* Be at the Σ5 (310)[001] symmetric tilt grain boundary in fcc Cu, one solute atom per 0.81 nm²: DFT-r2SCAN (remark: only its sign was checked against measurements) Rice-Wang change in the work of separation per solute atom (negative if embrittling) (solute left where the cleavage finds it) 0.49 eV, change in the work of separation per area (solute left where the cleavage finds it) 0.10 J/m²
* Cl-covered Ge(001)-2×1, reaction SiH2(g) + Cl* → SiH2Cl* (insertion in a surface bond) at a surface Sn atom next to Ge, 2.56 nm² cell: rev-vdW-DF2//r²SCAN+rVV10 (remark: not checked against measurements; a lower path may exist) activation barrier (from the adsorbed state) 0.23 eV, reverse barrier 1.41 eV
* SiHCl$_{3}$* dissociation into SiCl$_{3}$* and H* on Si-terminated NiSi$_{2}$(111) with 15.6 preadsorbed Ni atoms per nm², supercell area of 1.15 nm²: harmonic transition-state theory on rev-vdW-DF2 (remark: this method missed its lab check on clean surfaces' barriers; only an estimate, as no saddle converged; may be too fast, as any rise to the separated fragments isn't counted; a reactant or product has no intact minimum) log10 of the backward rate constant in s⁻¹ (300 °C, per site at unit coverages) 12.2
* Al(CH$_{3}$)$_{3}$* on CH$_{3}$-precovered Ru(10$\bar{1}$5), 7.4 CH$_{3}$ nm⁻², supercell area of 1.35 nm²: rev-vdW-DF2 (remark: this method missed its lab check on clean surfaces; a bond is so stretched that an adsorbate may be little more than its pieces; the layer rearranges into a higher form than its reference, and a lower one may exist; an adsorbed state may be short-lived; it may split as it lands) change in adsorption energy from the clean surface (positive if weaker) 1.51 eV
* product complex of the gas-phase protolysis Ru(MeCp)2 + N2H4 → Ru(NH2NH)(MeCp) + MeCpH, singlet; MeCpH: 1-methylcyclopentadiene: ωB97X-D3(BJ) Ru-C distance (bond that the reaction breaks) 2.13 Å, Ru-C Mayer bond order (bond that the reaction breaks) 1.44, H-N distance (bond that the reaction breaks) 2.80 Å, H-N Mayer bond order (bond that the reaction breaks) 0.00, Ru-N distance (bond that the reaction forms) 2.04 Å, Ru-N Mayer bond order (bond that the reaction forms) 1.30
* β-Ga2O3 [C2/m], Al on Ga's site next to Zr on Ga's site, charge +1, on the Ga site with 6 O at 1.94 to 2.07 Å: DFT-r2SCAN (remark: such values missed their lab check) initial-state O 1s binding-energy shift from the perfect crystal (one atom 3.2 Å from the defect's centre) 0.12 eV, initial-state O 1s binding-energy shift from the perfect crystal (one atom 3.3 Å from the defect's centre) 0.22 eV, initial-state O 1s binding-energy shift from the perfect crystal (one atom 3.4 Å from the defect's centre, the lower in value of 2 sorts there) 0.39 eV, initial-state O 1s binding-energy shift from the perfect crystal (one atom 3.4 Å from the defect's centre, the higher in value of 2 sorts there) 0.67 eV, initial-state O 1s binding-energy shift from the perfect crystal (one atom 3.6 Å from the defect's centre) 0.55 eV
* amorphous Ga-Zn mixed oxide with a molar Ga-to-Zn ratio of 1:2, Zn atom (bonded to 4 O; 3.70 Å from the defect) at an O vacancy holding one H (charge -1; as H on metal; the missing O was bonded to 4 Zn; nearest metals Zn at 1.7 Å, Zn at 2.0 Å, Zn at 2.3 Å, Zn at 2.7 Å and Zn at 3.3 Å): DFT-r2SCAN (remark: not checked against measurements; a learned potential made the glass; it may ionize in a larger cell; metals trap two of the electrons, and in HSE06 such forms are almost never as stable as charge +1; includes a lasting rearrangement of the glass; without the cell's charged background, about 0.2 eV higher per unit of positive charge; with the core hole its sign may differ) initial-state Zn 1s binding-energy shift (relative to its element's mean in the defect-free film) -0.11 eV, initial-state Zn 1s binding-energy shift (relative to the same atom without the defect) -0.12 eV
* reaction Zr(CH3O)(MeCp)2(CH3)(g) + 2 SiHCl3(g) + H2(g) → ZrSi2(s) + MeCpH(g) + cyclo[C(CH2)CHCHCHCH](g) + 1/2 C2H4(g) + HCHO(g) + 6 HCl(g), MeCpH: 1-methylcyclopentadiene: r²SCAN+rVV10//rev-vdW-DF2 (remark: this method missed its lab check, putting depositions too far uphill) electronic reaction energy 10.03 eV, reaction free energy with each gas at 1 bar (200 °C) 5.85 eV, reaction free energy with each gas at 1 bar (300 °C) 5.08 eV, reaction free energy with each gas at 1 bar (400 °C) 4.31 eV